Calculated properties

Q: What does HISS give for TmAgSe2 [P-421m, #113]?
A: The total magnetic moment per atom is 0.50 μ_B/atom.

Q: What does r²SCAN give for TaVPt6 [Cmmm, #65] (biaxial ε∥ = +1.6%, (001) plane)?
A: The total magnetic moment per atom is 0.16 μ_B/atom.

Task: estimate the LDA result for CrAu2 [P63/mmc, #194] (remark: not the ground state).
Answer: total magnetic moment per atom 0.00 μ_B/atom

Task: estimate the PBEsol result for Mg3Sc4Ir [P4/mmm, #123] (remark: doubtful).
Answer: total magnetic moment per atom 0.01 μ_B/atom

Task: estimate the WC result for TiAg3 [I4/mmm, #139].
Answer: total magnetic moment per atom 0.16 μ_B/atom

Q: What does AM05 give for IrPdO4 [Cmmm, #65] (biaxial ε∥ = +0.75%, (001) plane)?
A: The total magnetic moment per atom is 0.00 μ_B/atom.

Q: What does sX-LDA give for Ba2ErSbO6 [Fm-3m]?
A: The total magnetic moment per atom is 0.30 μ_B/atom.

Task: estimate the PBEsol+SOC result for LaBiRuAlO6 [R3] (at 12 GPa).
Answer: total magnetic moment per atom 0.10 μ_B/atom